Simulation summary

Task: estimate the HSE06 result for Sc on Si's site in 4H-SiC (space group P63mc) (4H polytype, charge 0, spin 1/2, on the quasi-cubic site of Si, about Cs symmetry, nucleus: C with 4 Si at 1.87 to 1.89 Å, 2.95 Å from the atom with the most spin, mean of 2 alike).
Answer: A_iso(¹³C) 3.01 MHz, ¹³C anisotropic hyperfine parameter b (A∥ = a + 2b) 2.15 MHz, N↑ − N↓ in the atom's Voronoi cell 0.016 electrons, PAW-sphere s spin population of the atom 0.001 electrons and p contribution to the site's PAW-sphere spin magnetisation 0.009 electrons

Task: estimate the PBEsol on HSE06 geometries result for the Zr–C complex (Zr_Hf–C_O) in m-HfO₂ (charge -1, spin 1/2, on the O site with 4 Hf at a mean 2.20 Å, about C1 symmetry, nucleus: C with 3 Hf at 2.15 to 2.27 Å and 1 Zr at 2.18 Å, part of the defect and with the most spin) (remark: this charge is never the stable one).
Answer: A_iso(¹³C) 27.4 MHz, ¹³C anisotropic hyperfine parameter b (A∥ = a + 2b) 53.5 MHz and N↑ − N↓ in the atom's Voronoi cell 0.640 electrons

Q: What does PBEsol on HSE06 geometries give for the S–Al complex (S_C–Al_C) in cubic diamond (C) (charge 0, spin 1/2, about Cs symmetry, nucleus: C with 4 C at 1.53 to 1.55 Å, 3.02 Å from the atom with the most spin, mean of 2 alike)?
A: The A_iso(¹³C) is 16.7 MHz, the ¹³C anisotropic hyperfine parameter b (A∥ = a + 2b) is 0.59 MHz and the N↑ − N↓ in the atom's Voronoi cell is 0.005 electrons.

Q: What does DD-PBE0 on HSE06 geometries give for the Ti–C complex (Ti_Zr–C_O) in monoclinic ZrO₂ (space group #14) (charge +1, spin 1/2, on the O site with 3 Zr at a mean 2.09 Å, about C1 symmetry, nucleus: C with 1 O at 1.37 Å, 1 Ti at 1.97 Å and 2 Zr at 2.39 to 2.69 Å, part of the defect and with the most spin) (remark: this charge is never the stable one)?
A: The A_iso(¹³C) is 55.3 MHz, the ¹³C anisotropic hyperfine parameter b (A∥ = a + 2b) is 52.0 MHz and the N↑ − N↓ in the atom's Voronoi cell is 0.588 electrons.

Task: estimate the r2SCAN on HSE06 geometries result for the O–C complex (O_N–C_N) in hexagonal BN (at the measured lattice, charge +1, spin 1/2, about Cs symmetry, nucleus: C with 3 B at 1.49 to 1.52 Å, part of the defect and with the most spin) (remark: in a test radical the isotropic part was over 25% off the all-electron value).
Answer: A_iso(¹³C) 66.1 MHz and ¹³C anisotropic hyperfine parameter b (A∥ = a + 2b) 53.4 MHz

Q: What does r2SCAN on HSE06 geometries give for an interstitial C atom (Cᵢ) in monoclinic Ga₂O₃ (charge +1, spin 1/2, about C1 symmetry, nucleus: C with 2 O at 1.34 to 1.40 Å and 1 Ga at 1.89 Å, part of the defect and with the most spin) (remark: this charge is never the stable one; in a test radical the isotropic part was over 25% off the all-electron value)?
A: The A_iso(¹³C) is 176 MHz and the ¹³C anisotropic hyperfine parameter b (A∥ = a + 2b) is 77.2 MHz.